First-principles data

Q: What does DFT-r2SCAN give for the (10-11) facet of trigonal TaWCN (P3m1, trigonal)?
A: The surface energy per unit area is 3.1 J m-2.

Task: estimate the DFT-r2SCAN result for the (101) facet of monoclinic NaAgBeSiS4 (Pc, monoclinic).
Answer: surface energy per unit area 0.4 J m-2

Q: What does DFT-r2SCAN give for the (110) facet of cubic PtIn (Pm-3m, cubic)?
A: The surface energy per unit area is 0.8 J m-2.

Q: What does DFT-r2SCAN give for the (001) facet of tetragonal Sr3Al10Si2 (I4/mmm, tetragonal)?
A: The surface energy per unit area is 0.7 J m-2.